Simulation summary

[HSE06] Zr3Co2PtAl3 (P-62m, #189), Rh substituting for Co, 1 in every 6 substituted (remark: doubtful: it relaxed to a cell whose proportions differ from the given one's by over 8%): N(E) within ~0.4 eV of EF = 0.287 states/eV per atom
[HSE06] BaRu2AsP (I4mm), neutral P interstitial, 25-atom cell, from the pure elements (remark: doubtful: it includes the strain energy of another functional's geometry): E_f = 0.43 eV
[PBEsol] Ti3Ru2Cu (P4/mmm, #123), (101) face, 8.7 Å thick: WF = 3.69 eV
[SevenNet-0 (machine-learned potential)] Ag5Cu4 (P-3m1, #164): GH = 25.71 GPa, E_VRH = 71.25 GPa, stiffness matrix element C11 = 159.7 GPa, stiffness matrix element C12 = 96.67 GPa, stiffness matrix element C13 = 73.57 GPa, stiffness matrix element C33 = 136.3 GPa
[LDA] Hf2MoPd (Fm-3m): N(E) within ~0.2 eV of EF = 0.422 states/eV per atom, ⟨vF⟩ = 4.426 10⁵ m/s
[HISS] LaPt3Cu2 (P6/mmm): N(E) within ~0.4 eV of EF = 0.353 states/eV per atom
[HSEsol] Cs2N3Br (P4/mbm, #127), (100) face, 9.4 Å thick: calculated direct gap Eg,dir = 4.832 eV
[r2SCAN] Ga3AlPAs3 (P3m1, #156), (11-20) face, 7.9 Å thick: specific surface energy = 0.68 J/m²
[HSE06] CaWO4 (I4_1/a, #88), Mg substituting for Ca, dopant: Mg, 10%: calculated widest band gap in the vicinity of the Fermi level = 5.715 eV, calculated energy of the lowest unoccupied state relative to the highest occupied state = 5.715 eV
[HSE03] Mg3Zr4 (P6_3/m, #176), (0001) face, 5.0 Å thick (remark: doubtful: it includes the strain energy of another functional's geometry): specific surface energy = 1.22 J/m²
[r2SCAN+rVV10] Hf2S3Se, neutral Se vacancy (site 2 of 2) in a sheet, 36-atom cell, from the pure elements (remark: doubtful: it includes the strain energy of another functional's geometry): E_f = 3.69 eV
[HSE06] K2GeF6 (Fm-3m), (110) surface, 8.7 Å film: valence band maximum below the vacuum level = 10.18 eV